harmonic transition-state theory on optB88-vdW//rev-vdW-DF2 gives the reaction Ir(cyclo[CCH2CH2CHCHCH2CH2CH])* → Ir* + cyclo[CCH2CH2CHCHCH2CH2CH]* on Ir(111) precovered with 3.9 O per nm² (in-plane cell area 1.03 nm²) (remark: the same calculation in rev-vdW-DF2 missed its lab check on clean surfaces' barriers; the saddle has no imaginary mode on a rigid slab; the layer rearranges into a higher form than its reference, and a lower one may exist; the barrier may be too low, as DFT didn't follow the whole path; DFT didn't follow the whole path) a log10 of the forward rate constant in s⁻¹ (200 °C) of -6.9, a log10 of the forward rate constant in s⁻¹ (300 °C) of -3.4, a log10 of the forward rate constant in s⁻¹ (400 °C) of -0.9 and a log10 of the backward rate constant in s⁻¹ (300 °C, per site at unit coverages) of 2.5. harmonic transition-state theory on optB88-vdW//rev-vdW-DF2 predicts that the reaction Ru(tmm)* → Ru* + tmm* on Ru(10-15) (tmm: trimethylenemethane) (remark: the same calculation in rev-vdW-DF2 missed its lab check on barriers; the saddle is mainly another motion than the bond's breaking) has a log10 of the forward rate constant in s⁻¹ (200 °C) of 8.4, a log10 of the forward rate constant in s⁻¹ (300 °C) of 9.1, a log10 of the forward rate constant in s⁻¹ (400 °C) of 9.6 and a log10 of the backward rate constant in s⁻¹ (300 °C, per site at unit coverages) of 9.2. harmonic transition-state theory on optB88-vdW//rev-vdW-DF2 gives the reaction Al(CH3)3Cl* + Cu* → Al(CH3)2Cl* + Cu(CH3)* on Cu(111) (remark: the same calculation in rev-vdW-DF2 missed its lab check on barriers; the saddle is only one stage's, and another may be higher; DFT didn't follow the whole path) a log10 of the forward rate constant in s⁻¹ (200 °C, per site at unit coverages) of 11.8, a log10 of the forward rate constant in s⁻¹ (300 °C, per site at unit coverages) of 11.9 and a log10 of the forward rate constant in s⁻¹ (400 °C, per site at unit coverages) of 11.9. harmonic transition-state theory on rev-vdW-DF2 predicts that the surface reaction NH3_ads → NH2_ads + H_ads on Mo(110) with 12.5 × 10¹⁴ cm⁻² of preadsorbed CO (in-plane cell area 1.12 nm²) (remark: this method missed its lab check on clean surfaces' barriers) has a log10 of the forward rate constant in s⁻¹ (200 °C) of 2.7, a log10 of the forward rate constant in s⁻¹ (300 °C) of 4.5 and a log10 of the forward rate constant in s⁻¹ (400 °C) of 5.7.